DFT results

Ta2V2GeSi [P4mm, no. 99] was studied in r²SCAN, where its lattice parameter a equals 3.559 Å, its unit cell dimension c equals 7.025 Å, its ρ_calc equals 10.53 g/cm³ and its average nearest-neighbor distance equals 2.555 Å.
Hf3S [R-3c, no. 167] was studied in MS1, where its formation energy per atom equals -0.6 eV per atom.